Q: What does RPBE give for interstitial H at the (113) twin boundary of C54-TiSi2 (1.4 solute atoms per nm², with a the shortest axis and c the longest) (remark: not checked against measurements)?
A: The segregation energy at the most favourable site relative to the corresponding bulk TiSi2 site, negative if bound is -0.57 eV.